Computed values

LiSr2Pt [Fm-3m] was studied in DFT (PBE), where its crystal density equals 5.70 g cm⁻³, its ΔE vs. competing phases equals 126 meV/atom, its cohesive energy equals 2.98 eV atom⁻¹ and its density of states at the Fermi level equals 0.76 per eV per atom. Within DFT (PBE), Sc3OsC4 [Immm] is found to have a crystal density of 6.67 g cm⁻³, a ΔE vs. competing phases of -1 meV/atom, a cohesive energy of 6.97 eV atom⁻¹ and a density of states at the Fermi level of 0.32 per eV per atom. Rb2ZrBr6 [Fm-3m] was studied in r2SCAN+rVV10, where its crystal density equals 4.14 g cm⁻³, its ΔE vs. competing phases equals -78 meV/atom and its cohesive energy equals 3.70 eV atom⁻¹. Mn2FeO6 [P1] was studied in r2SCAN+U, where its crystal density equals 5.15 g cm⁻³. Within r2SCAN+rVV10, BiCuSeCl2 [Cmcm] is found to have a crystal density of 6.20 g cm⁻³, a ΔE vs. competing phases of 36 meV/atom and a cohesive energy of 3.14 eV atom⁻¹. Within DFT (r2SCAN), CaBe2N2 [I4/mcm] is found to have a crystal density of 2.73 g cm⁻³, a ΔE vs. competing phases of -92 meV/atom and a cohesive energy of 5.13 eV atom⁻¹. cubic SiP2 was studied in DFT (r2SCAN), where its crystal density equals 3.19 g cm⁻³, its ΔE vs. competing phases equals 14 meV/atom, its cohesive energy equals 3.96 eV atom⁻¹ and its density of states at the Fermi level equals 0.12 per eV per atom. Within DFT (r2SCAN), RbNa2Mn3P3 [P4/nmm] is found to have a crystal density of 3.35 g cm⁻³, a ΔE vs. competing phases of 21 meV/atom, a cohesive energy of 3.20 eV atom⁻¹ and a density of states at the Fermi level of 0.11 per eV per atom. NaLi(HSO4)2 [P1] was studied in r2SCAN+rVV10, where its crystal density equals 2.33 g cm⁻³, its ΔE vs. competing phases equals 20 meV/atom and its cohesive energy equals 4.24 eV atom⁻¹. Within DFT (PBEsol), CsHSO4 [P1] is found to have a crystal density of 3.36 g cm⁻³. In experiments on CsHSO4 (P21/c), the density is 3.352 g/cm³ (289 K). βII-Li2MnSiO4 was studied in DFT (r2SCAN), where its crystal density equals 3.20 g cm⁻³, its ΔE vs. competing phases equals -24 meV/atom and its cohesive energy equals 5.35 eV atom⁻¹. Within DFT (PBE), Rb2MnI6 [P-3m1] is found to have a crystal density of 3.88 g cm⁻³, a ΔE vs. competing phases of 45 meV/atom and a cohesive energy of 2.28 eV atom⁻¹. Within r2SCAN+rVV10, BeCN2 [P3221] is found to have a crystal density of 2.40 g cm⁻³, a ΔE vs. competing phases of 298 meV/atom and a cohesive energy of 5.65 eV atom⁻¹. MoCl4 [P-1] was studied in r2SCAN+U+rVV10, where its crystal density equals 3.21 g cm⁻³ and its ΔE vs. competing phases equals 35 meV/atom. Experiment gives MoCl4 (phase not stated) a density of 3.192 g/cm³. Within DFT (PBE), BaPtSi3 [I4mm] is found to have a crystal density of 6.96 g cm⁻³, a ΔE vs. competing phases of -40 meV/atom, a cohesive energy of 4.84 eV atom⁻¹ and a density of states at the Fermi level of 0.34 per eV per atom. Within DFT (r2SCAN), LiAu2As [Cmme] is found to have a crystal density of 8.84 g cm⁻³, a ΔE vs. competing phases of 48 meV/atom and a cohesive energy of 3.13 eV atom⁻¹.